Computed values

As3Be2PSn2 (space group #5) / HSE06 / computed widest DOS gap near the Fermi level E_F: 1.396 eV / computed energy separation between the highest filled and lowest empty states: 1.396 eV
ThFe2Ge2 (space group I4/mmm), (101) surface, 11.3 Å film / HSE06 / work function φ: 4.6 eV
La3O3Se (space group #148), neutral Se vacancy defect, cell size N_atoms = 28 / r2SCAN+D4 / computed widest DOS gap near the Fermi level E_F: 2.202 eV / computed energy separation between the highest filled and lowest empty states: 0.332 eV
Ba3Hf2MnO9 (space group #164), neutral Li interstitial, 30-atom host supercell, chemical potentials taken from the elemental phases / r2SCAN / ΔE_f: 0.4 eV
AlAs3Ga2In3Sb3 (space group #157) / LAK / E_f: -0.4 eV per atom
NaS3Tl (space group #8), P dopant on a S site (next to 2 S), 1 of 18 replaced / LDA (remark: doubtful: it includes the strain energy of another functional's geometry) / energy of substitution: 0.4 eV
(0 0 1)-oriented GaInTe3 surface (space group #14), 16.6 Å thick film / HSE06 / CBM depth below vacuum: 4.1 eV
AsP (space group #11), nanosheet, layer count 1 / MS1 (remark: doubtful: it includes the strain energy of another functional's geometry) / E_f: 0.0 eV per atom
(1 1 0)-oriented Ga4PtY surface (space group #63), 8.1 Å thick film / PBEsol / D(E) averaged from about 0.2 eV below to about 0.2 eV above E_F: 0.475 states/eV per atom
Ba3Cr2O8 (space group #166) / PBEsol / D(E) averaged from about 0.4 eV below to about 0.4 eV above E_F: 0.398 states/eV per atom / spin polarisation near the Fermi level: 97.96 % / maximum local spin moment: 0.756 μB
(1 0 1)-oriented BCr2 surface (space group #140), 9.8 Å thick film / HSE06 (remark: doubtful: it includes the strain energy of another functional's geometry) / surface energy: 3.7 J/m^2
Hf3S6Se2Ti (space group #8), nanosheet, layer count 1 / HSE06+D3 / computed minimum vertical band gap: 1.281 eV
HfV (space group #221) / HSE06 / computed energy band gap: 0.0 eV
(1 1 0)-oriented AcO6OsRb2 surface (space group #225), 9.2 Å thick film / SevenNet-l3i5 (machine-learned potential) / surface energy: 0.7 J/m^2
(1 1 0)-oriented Au4CrPd4 surface (space group #139), 11.9 Å thick film / r2SCAN (remark: not the ground state) / D(E) averaged from about 0.2 eV below to about 0.2 eV above E_F: 0.570 states/eV per atom / spin polarisation near the Fermi level: 36.74 % / maximum local spin moment: 3.562 μB
As2Se6Sn3 (space group #147), Sb dopant on a Sn site (6-fold site), 1 of 9 replaced / r2SCAN / lattice parameter a: 7.287 Å / lattice parameter c: 6.770 Å / ⟨d⟩ from the doped site to its 6 NNs: 2.879 Å / change in cell volume per atom: -0.789 %
In3SnBi (space group C2/m), (001) surface, 10.6 Å film / HSE12s+SOC / D(E) averaged from about 0.2 eV below to about 0.2 eV above E_F: 0.405 states/eV per atom
GdPPt, (11-20) slab, ≈10 Å thick, Gd → La substitution at the outermost Gd sites / r2SCAN / magnetization M: 1.4 Bohr magnetons per atom
(10-10)-oriented Co2Sc surface (space group #194), 4.1 Å thick film / HSE06 (remark: doubtful: it includes the strain energy of another functional's geometry) / surface energy: 1.4 J/m^2
Al5AsInN5 (space group #156), neutral N vacancy defect (site 2 of 5), 36-atom host supercell, chemical potentials taken from the elemental phases / LDA (remark: doubtful: it includes the strain energy of another functional's geometry) / ΔE_f: 6.6 eV
NaCl-type CHf, Li dopant on a Hf site, 1 of 16 replaced / HSE06 / energy of substitution: 6.9 eV
CoWP2 (space group P63/mmc), (11-20) surface, 4.9 Å film / LDA (remark: doubtful) / D(E) averaged from about 0.2 eV below to about 0.2 eV above E_F: 0.668 states/eV per atom
Ga3Ge2RuSc3 (space group #157), Ti dopant on a Sc site, 1 of 9 replaced / HSE06 / D(E) averaged from about 0.4 eV below to about 0.4 eV above E_F: 0.204 states/eV per atom
(1 1 0)-oriented B2MoNi surface (space group #11), 11.6 Å thick film / PBEsol / surface energy: 3.0 J/m^2
BaNi4O8 (space group #166), Co dopant on a Ni site (site 1 of 2), 25% Co substitution / MS-PBEl / D(E) averaged from about 0.4 eV below to about 0.4 eV above E_F: 0.415 states/eV per atom / spin polarisation near the Fermi level: 82.64 % / total magnetization of the cell: 1 μB / maximum local spin moment: 0.339 μB
Hf3Zr2S6Se4 (space group P3m1), neutral S vacancy (site 2 of 6), 45-atom cell, from the pure elements / r2SCAN+D3(BJ)-ATM (remark: doubtful: it includes the strain energy of another functional's geometry) / ΔE_f: 4.0 eV
Ba2HfO6Ta (space group #225), K dopant on a Ba site, 1 of 8 replaced / HSE06 / D(E) averaged from about 0.4 eV below to about 0.4 eV above E_F: 0.151 states/eV per atom
Al3N2P (space group #119), Se dopant on a P site, 1 of 9 replaced / r2SCAN / computed widest DOS gap near the Fermi level E_F: 0.362 eV / computed energy separation between the highest filled and lowest empty states: 0.000 eV
Al4CuLa2Rh3 (space group #115), Pt dopant on a Rh site (4-fold site), 1 of 12 replaced / PBEsol / energy of substitution: -0.6 eV
cubic diamond (C), substitutional Co, 1 of 54 replaced / r2SCAN / lattice parameter a: 3.591 Å / ⟨d⟩ from the doped site to its 4 NNs: 1.739 Å / change in cell volume per atom: 2.608 %
MnTe2 (space group #164), nanosheet, 2 layers thick / HSEsol / computed energy band gap: 0.0 eV
Cu8Li3Zn3 (space group C2/m) / WC (remark: doubtful: it includes the strain energy of another functional's geometry) / mixing energy relative to Cu4Zn3 and Cu4Li3 in the Immm structure: -37.89 meV atom⁻¹